Simulation summary

Calculations on ScCo4Al8 (Immm, no. 71) with r2SCAN+SOC yield a D(E) averaged from about 0.4 eV below to about 0.4 eV above EF of 0.653 states/eV per atom.
With DFT (r2SCAN), we obtain for Rb substituting for Ba in BaPt3Cu2 (P6/mmm) (1 in 6) (remark: doubtful) a substitution energy E_sub of 2.66 eV.
With r2SCAN+D3(BJ), we obtain for a (101)-oriented surface of CaCl2 (calcium chloride) (P4_2/mnm, no. 136) (d_slab = 3.5 Å) a valence band maximum below the vacuum level of 7.05 eV.
With hybrid DFT (HSE06), we obtain for an osmium dopant on an iron site in linzhiite (iron disilicide) (1 out of 8) a substitution energy E_sub of -0.50 eV.
Calculations on a (010)-oriented surface of ordered Mg0.5Cd0.5S (Pmc2_1, no. 26) (d_slab = 21.1 Å) with hybrid DFT (HSE06) yield an average distance from each atom to its closest neighbor of 2.457 Å, a film thickness t from the outermost nuclear positions of 19.05 Å and a separation of the closest pair of atoms of 2.400 Å.
Calculations on a (110)-oriented surface of Rb2PdF3Br (Amm2, no. 38) (d_slab = 7.2 Å) with r2SCAN+rVV10 (remark: doubtful: the cells may differ in a second way, such as a distortion that only some of them made, so their differences needn't come from the stated change) yield a computed electronic band gap of 1.96 eV.
With TASK, we obtain for Sc3GaAl2N6 (Pm, no. 6) a computed largest gap near EF of 1.784 eV and a computed energy of the lowest unoccupied state relative to the highest occupied state of 1.784 eV.
With DFT (r2SCAN), we obtain for an antimony dopant on a silicon site in β1-trinickel silicide (1 out of 8) an a-axis length of 3.494 Å, an average distance from the dopant site to its 12 nearest neighbors of 2.546 Å and a per-atom volume change ΔV/V0 of 2.624 %.
Calculations on a zinc dopant on a gold site in Ti6PtAu (Pm-3, no. 200) (1 out of 4) with optB88-vdW (remark: doubtful: it includes the strain energy of another functional's geometry) yield a substitution energy E_sub of 0.80 eV.
With BLYP, we obtain for a neutral missing bismuth atom (site 2 of 4) in Ca4Ag3Bi8 (P-4m2, no. 115) (30-atom supercell, referenced to the pure elements) (remark: doubtful: it includes the strain energy of another functional's geometry) a formation enthalpy of -0.55 eV.
Calculations on a neutral missing copper atom in Hf2TiCu4Si4 (C2/m, no. 12) (supercell of 33 atoms) with DFT (r2SCAN) yield a D(E) averaged from about 0.4 eV below to about 0.4 eV above EF of 0.406 states/eV per atom.
Calculations on a (110)-oriented surface of ZrFeRhGa (F-43m, no. 216) (d_slab = 4.3 Å) with r2SCAN+SOC yield an E_surf of 1.59 J m-2.
With DFT (PBEsol), we obtain for a (110)-oriented surface of Ti2NbSb (P4/mmm, no. 123) (d_slab = 4.9 Å) an E_vac − EF of 4.36 eV.
Calculations on a (010)-oriented surface of Sc3SiTe2 (C2/m, no. 12) (d_slab = 12.0 Å) with HSE12 yield an E_vac − EF of 3.58 eV.
With r2SCAN+SOC, we obtain for a neutral missing gold atom in Pt9AuCu2 (P4/mmm, no. 123) (48-atom supercell, referenced to the pure elements) (remark: doubtful: it includes the strain energy of another functional's geometry) a formation enthalpy of 0.77 eV.
With DFT (r2SCAN), we obtain for a (110)-oriented surface of CsHgBrI2 (P2_1/m, no. 11) (d_slab = 10.2 Å) a valence band maximum below the vacuum level of 6.57 eV.
Calculations on a (010) thin film of Co5NiGa6 (≈12-Å-thick layer, film plane {110} in the underlying cubic frame, outermost Co exchanged for Fe) with mBEEF yield a net magnetic moment μ of 0.58 μB/atom.
With r2SCAN+SOC, we obtain for a neutral missing carbon atom in ordered Ta2CSi0.5Ge0.5 (P-6m2, no. 187) (supercell of 32 atoms) a D(E) averaged from about 0.4 eV below to about 0.4 eV above EF of 0.373 states/eV per atom.
With DFT-LDA, we obtain for LiAg3Lu4Te8 (P-3m1) (remark: doubtful: it includes the strain energy of another functional's geometry) a formation energy per atom of -0.89 eV per atom.
With B1WC, we obtain for K2ThF6 (P-62m, no. 189) a computed largest gap near EF of 8.586 eV and a computed energy of the lowest unoccupied state relative to the highest occupied state of 8.586 eV.
With DFT-LDA, we obtain for Y2GeCl2 (P-3m1, no. 164) (remark: doubtful: it includes the strain energy of another functional's geometry) a formation energy per atom of -1.82 eV per atom.
With DFT (r2SCAN), we obtain for a (110)-oriented surface of Ra2LaOsO6 (Fm-3m, no. 225) (d_slab = 12.2 Å) (remark: not the ground state) an E_surf of 1.26 J m-2.
With r2SCAN+D3(BJ), we obtain for a (010)-oriented surface of Ba2HfOS3 (Immm, no. 71) (d_slab = 7.5 Å) a valence band maximum below the vacuum level of 3.99 eV.
Calculations on a (110)-oriented surface of SrMgLaIn (P4mm, no. 99) (d_slab = 5.6 Å) with DFT (r2SCAN) yield an E_vac − EF of 2.83 eV.